| crystal | space group | functional | average interband contribution to Im(ε) in the 800–2500 nm range |
|---|---|---|---|
| AuSb3Zr2 | P-4m2 | r2SCAN meta-GGA | 25 |
| Sc3Zr3RuBi2 | P-62m | r2SCAN meta-GGA | 37 |
| CLaRu2Si | Cmcm | r2SCAN meta-GGA | 29 |
| YMg3Rh4 | P4/mmm | r2SCAN meta-GGA | 29 |
| GaIrLa2Rh | P4/nmm | r2SCAN meta-GGA | 28 |
| Cu3Pd4Ti2 | C2/m | r2SCAN meta-GGA | 32 |
| Hf3N2Zn | P6_3/mmc | r2SCAN meta-GGA | 39 |
| Si2V2Y | I4/mmm | r2SCAN meta-GGA | 27 |
| HfZr2IrCu2Al3 | Amm2 | r2SCAN meta-GGA | 30 |
| AlRu6Ti5 | Immm | r2SCAN meta-GGA | 15 |
| LaPd3Y | Cmcm | r2SCAN meta-GGA | 28 |
| Ga3Pt | Cmcm | r2SCAN meta-GGA | 31 |
| AlIn2Pd3Zr3 | Amm2 | r2SCAN meta-GGA | 30 |
| Co2PdTa2 | P4/mbm | r2SCAN meta-GGA | 40 |
| Sr2MgAg3Sb4 | P-4m2 | r2SCAN+rVV10 | 3.0 |
| PdZn4Zr | P6/mmm | r2SCAN meta-GGA | 40 |